DFT results

Compound; Space group; Case; Theory; Result
AgP15; P-1; (1-10) surface, ending in P over 2 P, 2 P, P and P; r2SCAN+rVV10; outward relaxation of surface P atoms relative to the slab center 0.14 Å
MgHg3Te4; No. 215; (100) surface plane, terminated by a half layer of Hg over 2 Te; r2SCAN+rVV10; outward relaxation of surface Hg atoms relative to the slab center -1.44 Å
SnSe2; R-3m; (0001) surface, ending in Se over Sn; r2SCAN+rVV10; outward relaxation of surface Se atoms relative to the slab center 0.00 Å
Al2SnTe; No. 122; (101) surface plane, terminated by a half layer of Al over Te; r2SCAN+rVV10; outward relaxation of surface Al atoms relative to the slab center -0.85 Å